Calculated properties

Task: estimate the r²SCAN + SOC result for BaCaZrSnO6 (F-43m).
Answer: SO split-off energy 0.018 eV, spin-orbit-induced spin splitting in the valence band 0.00 meV and conduction-band spin splitting 0.00 meV

Q: What does r²SCAN + SOC give for Li3LuS3 (No. 148)?
A: The SO split-off energy is 0.10 eV, the spin-orbit-induced spin splitting in the valence band is 0.00 meV, the k-linear spin-splitting coefficient of the valence band is 0.00 eV Å, the conduction-band spin splitting is 0.00 meV and the conduction band spin splitting parameter α_c is 0.00 eV Å.